Calculated properties

Crystal	System	Functional	Remark	ΔE$_{def}$(sheet) [eV]
one Ta atom on free-standing monolayer 1T-PtSe2 with one Pt vacancy	at the transition state for passing through	r²SCAN+rVV10	-	3.35
individual Fe atom on a free-standing 1H-TaS$_2$ monolayer in which O occupies one S site of the upper S plane	transition-state structure for through-plane migration across the sheet	rev-vdW-DF2	the path crosses beside the opening	3.08
individual Ir atom on a free-standing 1H-TaS$_2$ monolayer in which O occupies one S site of the upper S plane	transition-state structure for through-plane migration across the sheet	rev-vdW-DF2	-	4.34
one Nb atom on free-standing pristine monolayer 1H-NbS2	at the transition state for passing through	rev-vdW-DF2	-	5.76